a free-standing (010) film of 6 cation layers cut from polar orthorhombic (Pca21) HfO2, polar axis c, 2×1 cell, bare, doped with 2 Al for Hf and 1 O vacancy per 53 Å² cell, dopants in the middle layers
functional: PBEsol on r2SCAN+rVV10 geometries
remark: not checked against measurements; the doped film is only metastable
solution energy (taking up corundum and giving off monoclinic HfO2): 0.599 eV per Al

vacuum-separated ZrO2 (-111) slab containing 6 cation layers and constructed from the monoclinic structure (space group P21/c), 2 H2O per face per 44 Å² cell, 2 Al_Zr and 1 O vacancy, surface-layer dopants
functional: one-shot HSE06 on r2SCAN+rVV10 orbitals and geometries
remark: not checked against measurements; includes a lasting rearrangement of the host
solution energy (taking up corundum and giving off monoclinic ZrO2): 0.363 eV per Al

freestanding anatase-phase (I41/amd) TiO2 nanosheet with (101) faces and 6 cation layers, 2×1, bare, 2 Al for Ti and 1 O vacancy per cell (39 Å²), dopants in the cation layer just beneath the outermost one
functional: r2SCAN on r2SCAN+rVV10 geometries
remark: not checked against measurements
solution energy (taking up corundum and giving off rutile TiO2): 0.783 eV per Al
change on doping in the vacuum-level step (face near the dopants minus far face): 0.13 eV